{"compound": "NbTi3Si4", "space_group": "Pmmm", "method": "PBEsol", "volume [A^3/atom]": 14}
{"compound": "wurtzite BN", "method": "WC", "calculated band gap [eV]": 5.0, "lab value": "BN (h-BN, P63/mmc): band gap = 5.9 eV (approximate)"}
{"compound": "TiSrI2", "space_group": "P-3m1, No. 164", "method": "PBEsol", "E_f [eV/atom]": -0.7}
{"compound": "Ta2LiNaO6", "space_group": "Fm-3m, No. 225", "method": "PBEsol", "calculated band gap [eV]": 2.3}